Within DFT (r2SCAN), GaS2Sc4 (No. 63) is found to have an electrical resistivity of a square nanowire 8 nm wide at 300 K (r2SCAN, with any SOC correction) of 73.3 μΩ·cm, an electron transport relaxation time τtr at 300 K (Drude model, r2SCAN, incl. any SOC correction) of 9.0 fs, a phonon-limited resistivity at 77 K from the Ziman formula (r2SCAN, including any spin-orbit correction) of 14.54 μΩ·cm, a Drude plasma energy at the r2SCAN level, with any correction for the spin-orbit interaction of 2.45 eV, a temperature coefficient of resistivity (TCR) due to electron-phonon scattering at 300 K of 0.366 % per K and a ratio of worst-direction to best-direction resistivity in r2SCAN, after any SOC correction of 3.03.
Within DFT (r2SCAN), Sr4Zn3Si5 (P63/mmc) (spin-orbit: if heavy) is found to have an electrical resistivity of a square nanowire 8 nm wide at 300 K (r2SCAN, with any SOC correction) of 118.5 μΩ·cm.
Ga8Sr3 (No. 71) was studied in DFT (r2SCAN), where its electrical resistivity of a square nanowire 8 nm wide at 300 K (r2SCAN, with any SOC correction) equals 42.4 μΩ·cm, its electron transport relaxation time τtr at 300 K (Drude model, r2SCAN, incl. any SOC correction) equals 10.5 fs, its phonon-limited resistivity at 77 K from the Ziman formula (r2SCAN, including any spin-orbit correction) equals 6.23 μΩ·cm, its Drude plasma energy at the r2SCAN level, with any correction for the spin-orbit interaction equals 3.76 eV, its d ln ρe-ph/dT at T = 300 K (r2SCAN, SOC-corrected where applicable) equals 0.351 % per K and its ratio of worst-direction to best-direction resistivity in r2SCAN, after any SOC correction equals 6.32.
Within DFT (r2SCAN), Ca5O6Sc (No. 12) is found to have an electrical resistivity of a square nanowire 8 nm wide at 300 K (r2SCAN, with any SOC correction) of 55.8 μΩ·cm, a Drude relaxation time at 300 K of 19.6 fs, a phonon-limited resistivity at 77 K from the Ziman formula (r2SCAN, including any spin-orbit correction) of 0.98 μΩ·cm, a plasma energy ħω_p (r2SCAN) of 3.10 eV, a d ln ρe-ph/dT at T = 300 K (r2SCAN, SOC-corrected where applicable) of 0.463 % per K and a ratio of worst-direction to best-direction resistivity in r2SCAN, after any SOC correction of 1.27.
211 MAX phase AlCZr2 was studied in DFT (r2SCAN), where its electrical resistivity of a square nanowire 8 nm wide at 300 K (r2SCAN, with any SOC correction) equals 28.3 μΩ·cm, its electron transport relaxation time τtr at 300 K (Drude model, r2SCAN, incl. any SOC correction) equals 13.7 fs, its phonon-limited resistivity at 77 K from the Ziman formula (r2SCAN, including any spin-orbit correction) equals 3.43 μΩ·cm, its Drude plasma energy at the r2SCAN level, with any correction for the spin-orbit interaction equals 3.90 eV, its d ln ρe-ph/dT at T = 300 K (r2SCAN, SOC-corrected where applicable) equals 0.382 % per K and its ratio of worst-direction to best-direction resistivity in r2SCAN, after any SOC correction equals 4.60.
AlLa2Mg3 (No. 166) was studied in DFT (r2SCAN), where its electrical resistivity of a square nanowire 8 nm wide at 300 K (r2SCAN, with any SOC correction) equals 38.7 μΩ·cm, its electron transport relaxation time τtr at 300 K (Drude model, r2SCAN, incl. any SOC correction) equals 8.8 fs, its phonon-limited resistivity at 77 K from the Ziman formula (r2SCAN, including any spin-orbit correction) equals 7.53 μΩ·cm, its Drude plasma energy at the r2SCAN level, with any correction for the spin-orbit interaction equals 3.75 eV, its d ln ρe-ph/dT at T = 300 K (r2SCAN, SOC-corrected where applicable) equals 0.352 % per K and its ratio of worst-direction to best-direction resistivity in r2SCAN, after any SOC correction equals 1.98.
Within DFT (r2SCAN), Ba4LaO5 (No. 79) is found to have an electrical resistivity of a square nanowire 8 nm wide at 300 K (r2SCAN, with any SOC correction) of 73.2 μΩ·cm, an electron transport relaxation time τtr at 300 K (Drude model, r2SCAN, incl. any SOC correction) of 12.5 fs, a phonon-limited resistivity at 77 K from the Ziman formula (r2SCAN, including any spin-orbit correction) of 6.20 μΩ·cm, a Drude plasma energy at the r2SCAN level, with any correction for the spin-orbit interaction of 2.82 eV, a d ln ρe-ph/dT at T = 300 K (r2SCAN, SOC-corrected where applicable) of 0.384 % per K and a maximum-to-minimum directional resistivity ratio of 1.23.
Within DFT (r2SCAN), Mn5Si3-type Zr5Si3 (P63/mcm) is found to have an electrical resistivity of a square nanowire 8 nm wide at 300 K (r2SCAN, with any SOC correction) of 34.0 μΩ·cm, an electron transport relaxation time τtr at 300 K (Drude model, r2SCAN, incl. any SOC correction) of 16.2 fs, a phonon-limited resistivity at 77 K from the Ziman formula (r2SCAN, including any spin-orbit correction) of 5.12 μΩ·cm, a Drude plasma energy at the r2SCAN level, with any correction for the spin-orbit interaction of 2.80 eV, a d ln ρe-ph/dT at T = 300 K (r2SCAN, SOC-corrected where applicable) of 0.374 % per K and a maximum-to-minimum directional resistivity ratio of 2.03.
YNiSi2 (Cmcm) was studied in DFT (r2SCAN), where its electrical resistivity of a square nanowire 8 nm wide at 300 K (r2SCAN, with any SOC correction) equals 28.6 μΩ·cm, its electron transport relaxation time τtr at 300 K (Drude model, r2SCAN, incl. any SOC correction) equals 11.8 fs, its phonon-limited resistivity at 77 K from the Ziman formula (r2SCAN, including any spin-orbit correction) equals 2.13 μΩ·cm, its Drude plasma energy at the r2SCAN level, with any correction for the spin-orbit interaction equals 4.79 eV, its d ln ρe-ph/dT at T = 300 K (r2SCAN, SOC-corrected where applicable) equals 0.388 % per K and its ratio of worst-direction to best-direction resistivity in r2SCAN, after any SOC correction equals 1.92.
InSr2Zn3 (No. 8) was studied in DFT (r2SCAN), where its electrical resistivity of a square nanowire 8 nm wide at 300 K (r2SCAN, with any SOC correction) equals 54.1 μΩ·cm, its electron transport relaxation time τtr at 300 K (Drude model, r2SCAN, incl. any SOC correction) equals 8.7 fs, its phonon-limited resistivity at 77 K from the Ziman formula (r2SCAN, including any spin-orbit correction) equals 9.70 μΩ·cm, its Drude plasma energy at the r2SCAN level, with any correction for the spin-orbit interaction equals 3.47 eV, its d ln ρe-ph/dT at T = 300 K (r2SCAN, SOC-corrected where applicable) equals 0.344 % per K and its maximum-to-minimum directional resistivity ratio equals 2.21.
Within DFT (r2SCAN), C5Nb5Ti (No. 12) is found to have an electrical resistivity of a square nanowire 8 nm wide at 300 K (r2SCAN, with any SOC correction) of 50.5 μΩ·cm, an electron transport relaxation time τtr at 300 K (Drude model, r2SCAN, incl. any SOC correction) of 9.7 fs, a phonon-limited resistivity at 77 K from the Ziman formula (r2SCAN, including any spin-orbit correction) of 3.53 μΩ·cm, a Drude plasma energy at the r2SCAN level, with any correction for the spin-orbit interaction of 3.61 eV, a d ln ρe-ph/dT at T = 300 K (r2SCAN, SOC-corrected where applicable) of 0.442 % per K and a ratio of worst-direction to best-direction resistivity in r2SCAN, after any SOC correction of 1.48.
Ba3LaO4 (No. 12) was studied in DFT (r2SCAN), where its electrical resistivity of a square nanowire 8 nm wide at 300 K (r2SCAN, with any SOC correction) equals 58.9 μΩ·cm, its electron transport relaxation time τtr at 300 K (Drude model, r2SCAN, incl. any SOC correction) equals 11.9 fs, its phonon-limited resistivity at 77 K from the Ziman formula (r2SCAN, including any spin-orbit correction) equals 4.10 μΩ·cm, its Drude plasma energy at the r2SCAN level, with any correction for the spin-orbit interaction equals 3.52 eV, its temperature coefficient of resistivity (TCR) due to electron-phonon scattering at 300 K equals 0.385 % per K and its ratio of worst-direction to best-direction resistivity in r2SCAN, after any SOC correction equals 1.19.
GaOTi3 (No. 63) (spin-orbit: if heavy) was studied in DFT (r2SCAN), where its electrical resistivity of a square nanowire 8 nm wide at 300 K (r2SCAN, with any SOC correction) equals 31.9 μΩ·cm.
BN2Ti4 (No. 63) was studied in DFT (r2SCAN), where its electrical resistivity of a square nanowire 8 nm wide at 300 K (r2SCAN, with any SOC correction) equals 42.9 μΩ·cm, its electron transport relaxation time τtr at 300 K (Drude model, r2SCAN, incl. any SOC correction) equals 15.0 fs, its phonon-limited resistivity at 77 K from the Ziman formula (r2SCAN, including any spin-orbit correction) equals 2.58 μΩ·cm, its Drude plasma energy at the r2SCAN level, with any correction for the spin-orbit interaction equals 2.88 eV, its temperature coefficient of resistivity (TCR) due to electron-phonon scattering at 300 K equals 0.459 % per K and its ratio of worst-direction to best-direction resistivity in r2SCAN, after any SOC correction equals 1.80.
Within DFT (r2SCAN), AlB4Sc3 (No. 187) (spin-orbit: if heavy) is found to have an electrical resistivity of a square nanowire 8 nm wide at 300 K (r2SCAN, with any SOC correction) of 27.0 μΩ·cm.
AsZnZr2 (No. 11) was studied in DFT (r2SCAN), where its electrical resistivity of a square nanowire 8 nm wide at 300 K (r2SCAN, with any SOC correction) equals 23.3 μΩ·cm, its electron transport relaxation time τtr at 300 K (Drude model, r2SCAN, incl. any SOC correction) equals 14.2 fs, its phonon-limited resistivity at 77 K from the Ziman formula (r2SCAN, including any spin-orbit correction) equals 3.86 μΩ·cm, its Drude plasma energy at the r2SCAN level, with any correction for the spin-orbit interaction equals 3.57 eV, its d ln ρe-ph/dT at T = 300 K (r2SCAN, SOC-corrected where applicable) equals 0.366 % per K and its maximum-to-minimum directional resistivity ratio equals 3.89.
O2Ti5 (No. 12) (spin-orbit: if heavy) was studied in DFT (r2SCAN), where its electrical resistivity of a square nanowire 8 nm wide at 300 K (r2SCAN, with any SOC correction) equals 42.4 μΩ·cm.
Within DFT (r2SCAN), AsIn2Se (No. 123) is found to have an electrical resistivity of a square nanowire 8 nm wide at 300 K (r2SCAN, with any SOC correction) of 23.0 μΩ·cm, an electron transport relaxation time τtr at 300 K (Drude model, r2SCAN, incl. any SOC correction) of 9.4 fs, a phonon contribution to the electrical resistivity at 77 K (Ziman formula) of 2.61 μΩ·cm, a Drude plasma energy at the r2SCAN level, with any correction for the spin-orbit interaction of 6.04 eV, a d ln ρe-ph/dT at T = 300 K (r2SCAN, SOC-corrected where applicable) of 0.350 % per K and a ratio of worst-direction to best-direction resistivity in r2SCAN, after any SOC correction of 1.12.
Within DFT (r2SCAN), LiO4Sc3 (No. 221) is found to have an electrical resistivity of a square nanowire 8 nm wide at 300 K (r2SCAN, with any SOC correction) of 25.3 μΩ·cm, a Drude relaxation time at 300 K of 10.4 fs, a phonon-limited resistivity at 77 K from the Ziman formula (r2SCAN, including any spin-orbit correction) of 0.69 μΩ·cm, a plasma energy ħω_p (r2SCAN) of 5.62 eV, a d ln ρe-ph/dT at T = 300 K (r2SCAN, SOC-corrected where applicable) of 0.460 % per K and a ratio of worst-direction to best-direction resistivity in r2SCAN, after any SOC correction of 1.00.
Ga2NTi3 (No. 213) was studied in DFT (r2SCAN), where its electrical resistivity of a square nanowire 8 nm wide at 300 K (r2SCAN, with any SOC correction) equals 106.6 μΩ·cm, its electron transport relaxation time τtr at 300 K (Drude model, r2SCAN, incl. any SOC correction) equals 12.2 fs, its phonon contribution to the electrical resistivity at 77 K (Ziman formula) equals 6.19 μΩ·cm, its Drude plasma energy at the r2SCAN level, with any correction for the spin-orbit interaction equals 2.36 eV, its d ln ρe-ph/dT at T = 300 K (r2SCAN, SOC-corrected where applicable) equals 0.412 % per K and its ratio of worst-direction to best-direction resistivity in r2SCAN, after any SOC correction equals 1.00.
B3Pd7 (No. 186) was studied in DFT (r2SCAN), where its electrical resistivity of a square nanowire 8 nm wide at 300 K (r2SCAN, with any SOC correction) equals 33.8 μΩ·cm, its electron transport relaxation time τtr at 300 K (Drude model, r2SCAN, incl. any SOC correction) equals 11.7 fs, its phonon-limited resistivity at 77 K from the Ziman formula (r2SCAN, including any spin-orbit correction) equals 5.79 μΩ·cm, its Drude plasma energy at the r2SCAN level, with any correction for the spin-orbit interaction equals 3.34 eV, its d ln ρe-ph/dT at T = 300 K (r2SCAN, SOC-corrected where applicable) equals 0.383 % per K and its ratio of worst-direction to best-direction resistivity in r2SCAN, after any SOC correction equals 2.81.
Nb4GaC2 (P63/mmc) (spin-orbit: if heavy) was studied in DFT (r2SCAN), where its electrical resistivity of a square nanowire 8 nm wide at 300 K (r2SCAN, with any SOC correction) equals 28.2 μΩ·cm.
Within DFT (r2SCAN), YSc2Pd3 (P4/mmm) is found to have an electrical resistivity of a square nanowire 8 nm wide at 300 K (r2SCAN, with any SOC correction) of 17.8 μΩ·cm, an electron transport relaxation time τtr at 300 K (Drude model, r2SCAN, incl. any SOC correction) of 10.2 fs, a phonon-limited resistivity at 77 K from the Ziman formula (r2SCAN, including any spin-orbit correction) of 2.73 μΩ·cm, a Drude plasma energy at the r2SCAN level, with any correction for the spin-orbit interaction of 5.99 eV, a d ln ρe-ph/dT at T = 300 K (r2SCAN, SOC-corrected where applicable) of 0.347 % per K and a ratio of worst-direction to best-direction resistivity in r2SCAN, after any SOC correction of 1.32.
NZr4 (No. 10) (spin-orbit: if heavy) was studied in DFT (r2SCAN), where its electrical resistivity of a square nanowire 8 nm wide at 300 K (r2SCAN, with any SOC correction) equals 70.4 μΩ·cm.